Formula; Symmetry; System; Theory; Remark; Result
Sc₄C₂F₃; -; B-for-C substitution (BC) in a sheet, sublattice concentration 1/8; HSE06 hybrid DFT; -; density of states within about 0.4 eV of the Fermi energy 0.233 states/eV per atom
NbOBr2; P-1; sheet, 1 layer; r2SCAN+D3(BJ); -; conduction band minimum below the vacuum level 4.85 eV
Al₃Pd₂RhHf₃; -; (101̄0)-oriented film, around 12 Å in thickness, indices relative to the ordered structure's axes, outermost Pd exchanged for Pt; DFT (PBEsol); -; "mean NN distance 2.604 Å; distance between the outermost atomic planes 10.58 Å; d_NN between a substituted site and the rest of the film 2.608 Å"
AuMoV₂; #123; neutral vacancy on the vanadium sublattice (v_V), 32-atom supercell, elemental reference states; r2SCAN meta-GGA; -; formation energy E_f 1.88 eV
YBiO3; R-3; (0001) surface, 9.8 Å film; HSE06 hybrid DFT; -; E_surf 0.86 J/m2
La4Zn2In; R-3m; (10-11) surface, 8.9 Å film; HSE03; -; computed VBM–CBM gap 0.00 eV
barium tungsten oxide; #15; Sb-for-W substitution (SbW), sublattice concentration 1/4; HSE06 hybrid DFT; -; "computed maximum gap around the Fermi energy 4.558 eV; computed E_LUMO − E_HOMO 0.366 eV; net spin magnetic moment per cell 1 μB; largest local spin magnetic moment μ_spin 0.216 μB"
Pd₅MnAs; #123; Pb-for-As substitution (PbAs), sublattice concentration 1/4; PBEsol+DMFT; -; "maximum dynamically screened moment of a d shell in the paramagnetic state 4.236 μB; max. d-shell μ_inst 4.302 μB"
PdPtLa₂P₂; #187; neutral interstitial H (Hᵢ), 24 atoms per supercell; HSE06 hybrid DFT; -; density of states within about 0.4 eV of the Fermi energy 0.183 states/eV per atom
In₄Zn₂Se₇S; #6; -; rev-vdW-DF2; -; enthalpy of mixing ΔH_mix from the R3m end members ZnIn₂S₄ and ZnIn₂Se₄ 2.267 meV per atom
L10 iron platinum; -; Ni-for-Fe substitution (NiFe), sublattice concentration 1/16; PBEsol+DMFT; -; "maximum dynamically screened moment of a d shell in the paramagnetic state 2.610 μB; max. d-shell μ_inst 2.832 μB"
YZrCo2; P4/mmm; Hf substituting for Zr, 1 in 8; DFT (PBEsol); -; "density of states within about 0.4 eV of the Fermi energy 0.830 states/eV per atom; spin polarization ratio near the Fermi energy -4.04 %; net spin magnetic moment per cell 6.097 μB; largest local spin magnetic moment μ_spin 0.525 μB"
Al₅Co₆Ta; #65; (0 1 0) facet, thickness t = 18.3 Å; HSE06 hybrid DFT; doubtful: it includes the strain energy of another functional's geometry; E_surf 1.98 J/m2
AgAs2; P21/c; -; DFT (PBEsol); without LO-TO splitting; ω_max(Γ) 264 1/cm
MgHfO3; R-3; neutral Hf interstitial, 40-atom cell; r2SCAN meta-GGA; -; net spin magnetic moment per cell 2 μB
MoFr₂OCl₅; #107; neutral vacancy on the O sublattice (VO), 36-atom supercell, elemental reference states; DFT (PBEsol); doubtful: the cell isn't fully relaxed; formation energy E_f 3.62 eV